Calculated properties

monoclinic ZrO2 (#14), Si atom occupying a Zr lattice site, charge +1, spin 1/2, about C1 symmetry, nucleus: O with 3 Zr at 2.08 to 2.17 Å, 2.71 Å from the atom with the most spin / HSE06 / principal component of A(¹⁷O) with the smallest absolute value: -0.59 MHz / ¹⁷O A-tensor eigenvalue of intermediate magnitude: -0.96 MHz / principal component of A(¹⁷O) with the largest absolute value: -15.0 MHz / core-polarisation term of the isotropic ¹⁷O HFCC: 3.81 MHz